Simulation summary

| crystal | space group | experiment | method | remark | polycrystalline longitudinal sound velocity [km s⁻¹] | transverse elastic wave velocity in the polycrystal [km s⁻¹] | Debye temperature derived from elastic moduli [K] |
|---|---|---|---|---|---|---|---|
| Ag3 Li1 Se4 Zr1 | P-43m | - | SevenNet-0 (machine-learned potential) | - | 2.986 | 1.450 | 161.2 |
| Lu1 Si4 Y3 | Cm | - | GGA-PBEsol | - | 5.861 | 3.551 | 425.9 |
| AuCu3-type YbPd3 | - | - | PET-OMat-S (machine-learned potential) | - | 4.171 | 2.192 | 283.3 |
| Al1 Ga1 In8 P6 Sb4 | C2 | - | PET-MAD-S 1.6 (machine-learned potential) | - | 4.307 | 2.334 | 255.3 |
| Nb2TiVO8 | Imm2 | - | GGA-PBEsol | - | 8.091 | 4.279 | 641.2 |
| TaNbNi2Si2 | Pmn21 | - | GGA-PBEsol | - | 6.277 | 3.342 | 470.5 |
| Zr4CN2O | Cmmm | - | GGA-PBEsol | - | 7.679 | 4.396 | 633.9 |
| ordered Sn0.5Si0.25Ge0.25 | P63mc | - | MACE-MPA-0 (machine-learned potential) | - | 3.975 | 2.011 | 221.1 |
| In2 La2 Se5 Te1 Zn2 | Pm | - | GGA-PBEsol | - | 2.889 | 1.685 | 179.8 |
| Ag1 Sr1 Te3 V1 | P21/m | - | GGA-PBEsol | - | 3.243 | 1.747 | 195.9 |
| WPt12 | Im-3 | - | MACE-MPA-0 (machine-learned potential) | - | 3.795 | 1.724 | 228.6 |
| Al1 Fe2 | I4/mmm | - | GGA-PBEsol | doubtful: it relaxed to a cell whose proportions differ from the given one's by over 8% | 6.053 | 3.416 | 499.9 |
| Ga2AlPAs2 | Imm2 | - | GGA-PBEsol | - | 5.534 | 3.180 | 375.9 |
| rock-salt PbSe | - | longitudinal speed of sound 3.2 km/s (300 K, ultrasonic pulse-echo), transverse speed of sound 1750 m/s (300 K, ultrasonic pulse-echo), Debye temperature 138 K (200 K, calorimetric) | DFT-LDA | - | 3.461 | 1.934 | 211.9 |
| PtSbAs | P213 | - | GGA-PBEsol | - | 4.688 | 2.647 | 322.4 |
| Ag1 Cu4 Ni1 Pt2 | Pmm2 | - | GGA-PBEsol | - | 4.548 | 2.119 | 302.8 |
| Ag1 Au1 Ta16 | C2/m | - | GGA-PBEsol | - | 4.220 | 2.036 | 262.2 |
| Cu2 Ga4 P2 S3 Se1 | C2 | - | GGA-PBEsol | - | 5.460 | 2.954 | 365.2 |
| Ag4Cl2IBr | I-4 | - | r²SCAN | - | 2.689 | 0.661 | 72.67 |
| Cl6 Pd1 Tl2 | Fm-3m | - | MACE-MPA-0 (machine-learned potential) | - | 2.172 | 1.121 | 123.5 |
| Al4 As1 In1 P1 Sb3 | Cm | - | PET-OMat-S (machine-learned potential) | - | 4.753 | 2.698 | 294.6 |
| Y4SnSiS2 | I-4m2 | - | GGA-PBEsol | - | 5.257 | 3.027 | 349.2 |
| Fe1 Ge1 Ru1 Ti1 | F-43m | - | GGA-PBEsol | - | 6.651 | 3.645 | 518.4 |
| As1 Fr1 K2 | Fm-3m | - | PET-MAD-S 1.6 (machine-learned potential) | - | 2.807 | 1.414 | 142.3 |
| Nb1 Ni4 Si4 Ta3 | Pm | - | GGA-PBEsol | - | 6.010 | 3.184 | 448.6 |
| Ca3 N1 Zn1 | Pm-3m | - | PET-MAD-S 1.6 (machine-learned potential) | - | 5.383 | 3.130 | 364.6 |
| Al2 Ga8 Ir1 Rh1 | I422 | - | HSE | - | 4.538 | 2.236 | 292.9 |
| CoPt2Pd | R-3m | - | GGA-PBEsol | - | 4.806 | 2.465 | 341.3 |
| L12 TaIr3 | Pm-3m | - | PET-MAD-S 1.6 (machine-learned potential) | - | 5.106 | 3.142 | 419.8 |
| MgTiAuAg | F-43m | - | EAM (force field) | - | 4.103 | 1.624 | 207.6 |
| RuCo2Ni3Al6 | Pmm2 | - | GGA-PBEsol | - | 6.965 | 3.877 | 563.7 |
| Ru1 Sn1 Ti1 V1 | F-43m | - | MACE-MPA-0 (machine-learned potential) | - | 5.484 | 2.643 | 351.6 |